Simulation summary

Q: What does harmonic transition-state theory on r2SCAN+rVV10//rev-vdW-DF2 give for chd* → cyclo[CH2CHCHCHCHCH]* + H* on Mo(110) at an O precoverage of 10.7 nm⁻² (1.12 nm² cell, chd: 1,3-cyclohexadiene) (remark: the same calculation in rev-vdW-DF2 missed its lab check on clean surfaces' barriers; the layer has a lower arrangement that the search missed; the layer rearranges into a higher form than its reference, and a lower one may exist; any barrier to entering the layer is left out; may be too fast, as any rise to the separated fragments isn't counted)?
A: The decadic logarithm of the reactive sticking coefficient at 300 °C in the absence of blocking by the layer is 0.0.

Task: estimate the harmonic transition-state theory on RPBE//rev-vdW-DF2 result for the reaction H2O* → OH* + H* on Ru(0001) precovered with 2.0 CH2CHCHCH2 per nm² (1.02 nm² cell) (remark: any barrier to entering the layer is left out).
Answer: decadic logarithm of the reactive sticking coefficient at 300 °C in the absence of blocking by the layer -8.2